SrHgO2 (R-3m, #166); r2SCAN's harmonic phonons, and in part a learned potential's expansion of a structure that it relaxed and DFT didn't; zero-point renormalization of the band gap (r2SCAN phonons): -335 meV; band gap renormalization at 300 K relative to the static lattice (r2SCAN phonons): -531 meV; ∂Eg/∂T around 300 K: -0.984 meV/K
calcite-type AlBO3 (R-3c); r2SCAN's harmonic phonons, and in part a learned potential's expansion of a structure that it relaxed and DFT didn't; zero-point renormalization of the band gap (r2SCAN phonons): -779 meV; band gap renormalization at 300 K relative to the static lattice (r2SCAN phonons): -834 meV; dE_g/dT near 300 K (r2SCAN phonons): -0.482 meV/K